Simulation summary

| compound | case | theory | remark | result |
|---|---|---|---|---|
| wurtzite GaN co-doped with Li (12.5% of cation sites) and P (12.5% of cation sites) | fully relaxed Ga<sub>36</sub>Li<sub>6</sub>P<sub>6</sub>N<sub>48</sub> supercell, one special quasi-random structure | HSE06 on r²SCAN+rVV10 geometries | this method missed its lab check | calculated energy band gap (counting any defect levels) 2.3 eV |
| wurtzite ZnO co-doped with Na (16.7% of cation sites) and In (16.7% of cation sites) | cell relaxed to zero stress, single Zn<sub>32</sub>Na<sub>8</sub>In<sub>8</sub>O<sub>48</sub> SQS, all units switched together via the layered hexagonal phase | HSE06 on r²SCAN+rVV10 geometries | - | calculated energy band gap (at the transition state) 1.8 eV |
| Mg/Mo co-substituted HfO<sub>2</sub> (monoclinic, P21/c) with cation fractions of 3.12% and 3.12%, respectively | fully relaxed Hf<sub>30</sub>MgMoO<sub>64</sub> supercell, one special quasi-random structure | DFT (LDA) | not checked against measurements | calculated energy band gap (counting any defect levels) 1.6 eV |
| tetragonal polymorph of HfO<sub>2</sub> (P42/nmc) with 6.25% of its cation sites taken by Si and 6.25% by Ti | fully relaxed Hf<sub>28</sub>Si<sub>2</sub>Ti<sub>2</sub>O<sub>64</sub> supercell, one special quasi-random structure | DFT (r2SCAN) | not checked against measurements; the tetragonal cell is distorted, and is tetragonal only on average | calculated energy band gap (counting any defect levels) 3.4 eV |